First-principles data

1. hexagonal Mg(10-10) on monoclinic Bi$_{2}$In$_{4}$S$_{9}$(101): r2SCAN+rVV10 shortest nearest-neighbor distance across the interface 2.39 Å, potential step due to the interface dipole 0.48 eV